Simulation summary

Interstitial N paired with Zn substituting for Cu in copper (Fm-3m) (3.16 Å pair in a 108-site cell, 3 host atoms common to both first shells, N–Cu coordination number 6) was studied in r2SCAN, where its relaxation volume difference ΔΩ_rel (pair minus sum of isolated defects) equals -0.2 Å^3, its maximum displacement d_max of the host atoms equals 0.13 angstrom, its net Bader charge of zinc equals 0.28 e, its minimum Zn-Cu distance equals 2.52 angstrom, its displacement of Zn from the ideal lattice site equals 0.05 angstrom and its net Bader charge of nitrogen equals -1.21 e.